hybrid DFT (HSE06) predicts that a (010)-oriented surface of ordered Cd0.2Hg0.2Zn0.6Te (Cm, No. 8) (d_slab = 8.8 Å) has an average nearest-neighbor distance ⟨dNN⟩ of 2.653 Å, a separation of the film's two opposite outermost atomic planes of 7.295 Å and a minimum distance between any two atoms of 2.600 Å. DFT (r2SCAN) predicts that a (100)-oriented surface of YAgSi (Pnma, No. 62) (d_slab = 14.1 Å) has an average nearest-neighbor distance ⟨dNN⟩ of 2.726 Å, a separation of the film's two opposite outermost atomic planes of 13.52 Å and a minimum distance between any two atoms of 2.611 Å. DFT-PBEsol gives a (11-20) surface slab of TiTaZnC (around 9 Å in thickness, indices relative to the ordered structure's axes, outermost Ti exchanged for Hf) an average nearest-neighbor distance ⟨dNN⟩ of 2.182 Å, a z_max − z_min of the atomic positions of 7.896 Å and a distance from a substituent to the closest unsubstituted atom of the slab of 2.113 Å. DFT-PBEsol predicts that a (110) film of PtPdCu2 (about 8 Å thick, with Au for the outermost Cu) has an average nearest-neighbor distance ⟨dNN⟩ of 2.579 Å, a z_max − z_min of the atomic positions of 7.205 Å and a distance from a substituent to the closest unsubstituted atom of the slab of 2.635 Å. DFT-PBEsol predicts that a (11-20)-oriented surface of PtNi2Cu3 (P3m1, No. 156) (d_slab = 5.2 Å) has an average nearest-neighbor distance ⟨dNN⟩ of 2.404 Å, a separation of the film's two opposite outermost atomic planes of 4.101 Å and a minimum distance between any two atoms of 2.326 Å. r2SCAN+D3(BJ) predicts that a sheet of Bi3S4 (R-3m) (1 layer) has an average nearest-neighbor distance ⟨dNN⟩ of 2.780 Å, a z_max − z_min of the atomic positions of 9.439 Å and a unit-cell edge length a of 4.171 Å. DFT (r2SCAN) predicts that the (010) surface of V7Ru5 (Cmmm) (12.6 Å film) has an average nearest-neighbor distance ⟨dNN⟩ of 2.512 Å, a separation of the film's two opposite outermost atomic planes of 10.59 Å and a minimum distance between any two atoms of 2.427 Å. DFT-PBEsol gives a (10-10)-oriented surface of SrSn2Se3 (P-3m1, No. 164) (d_slab = 11.1 Å) an average nearest-neighbor distance ⟨dNN⟩ of 2.800 Å, a separation of the film's two opposite outermost atomic planes of 9.880 Å and a minimum distance between any two atoms of 2.614 Å.